According to r2SCAN, Ba2PCl in R-3m has a magnetization M of 0.00 Bohr magnetons per atom.
According to r2SCAN, Rh4ZnSi2(112) in P4/mmm has a specific surface energy of 1.92 J/m^2.
According to r2SCAN+rVV10, Cu2CdSiS4 in Pmn21 has a largest eigenvalue of κ_lat (r2SCAN, phonon BTE, T = 300 K) of 4.24 W/m·K.
According to strained cells' stresses (r2SCAN+rVV10), CuBe2AlTe4 in I-42m has a P-wave modulus M as provided to AMSET of 105 GPa.
At the G0W0@r2SCAN level, CaMgO2 in P-4m2 shows a computed minimum direct band gap (G0W0+SOC) of 5.84 eV and a computed energy difference between the lowest direct and fundamental quasiparticle gaps (G₀W₀ including spin–orbit coupling) of 0.55 eV.
At the r2SCAN level, CsInO2 in P63/mmc shows a cell volume per atom of 17.0 Å³ per atom.
At the HSE06 level, SiS in Cmc21 shows a computed electronic band gap of 0.97 eV.
According to r2SCAN, Th2PbC(10-14) in R-3m has a vacuum work function of 3.24 eV.
According to OFR2, Fe5Co2 in R-3m has an E_form of -0.08 eV/atom.
According to perturbation theory (r2SCAN), Ca2Bi2Se5 in P-3m1 has an ε∞ used in AMSET of 9.1.
According to r2SCAN, half-Heusler MnCoSb(100) in F-43m has a specific surface energy of 1.60 J/m^2.
At the r2SCAN level, TiWNi6 in P-6m2 shows a majority-minus-minority spin polarisation of the current of 0.00 %, a smallest principal value of the plasma frequency tensor of 3.15 eV, a highest Drude plasma frequency along any direction of 3.17 eV, a ρ0λ of 17.9 10⁻¹⁶ Ω m², a ρ0λ along the optimal transport axis of 16.7 10⁻¹⁶ Ω m² and a product of bulk resistivity and mean free path along the least favourable axis of 18.6 10⁻¹⁶ Ω m².
According to r2SCAN, CuAl(110) in Pm-3m has a vacuum work function of 4.44 eV.
At the r2SCAN level, LaTi4N6 in Cmcm shows a bulk modulus B of 229 GPa.
At the r2SCAN+rVV10 level, Ag3VTe4 in P-43m shows a cell volume per atom of 31.5 Å³ per atom.
According to r2SCAN+rVV10, KCdScTe3(130) in Cmcm has a specific surface energy of 0.40 J/m^2.
At the AMSET, without screening, in r2SCAN with spin-orbit coupling level, Ag2HgSiSe3S in Cm (temperature: 300, carriers: electrons, doping: 19) shows an AMSET electron drift mobility at T = 300 K of 228 cm²/Vs, a S (AMSET, ne = 10¹⁹ cm⁻³, T = 300 K) of -87 μV/K and an n-type PF_max at 300 K calculated with AMSET of 2.0 μW/(cm K²).
According to r2SCAN, from the Fermi surface, Ta3WTe2S6 in Imm2 has an average unscreened plasma frequency of 2.15 eV.
According to r2SCAN+rVV10, Cs6TiS4 in P63mc has a maximum on-site magnetic moment of 0.76 μB, a magnetisation μ0M of 0.00 T and an energy gain of the FM state over the most stable alternative spin configuration of -25 meV per magnetic atom.
According to strained cells' stresses (r2SCAN), chalcopyrite CdGeP2 in I-42d has a P-wave modulus M as provided to AMSET of 125 GPa.
At the isotropic Eliashberg theory in r2SCAN level, CaTh3P4 in Cmmm shows a r2SCAN-based critical temperature within the isotropic Migdal–Eliashberg formalism of 0.0 K.
According to vdW-DF3-opt2, ThMgC in P4/nmm has a magnetization M of 0.00 Bohr magnetons per atom.
According to r2SCAN, intrinsic part, bands filled at 300 K, YZnGe in P63/mmc has a spin Hall conductivity σSH from the r2SCAN meta-GGA of -4 ħ/e S/cm.
According to r2SCAN+rVV10, BaAu2SiS4 in I222 has a magnetization M of 0.00 Bohr magnetons per atom.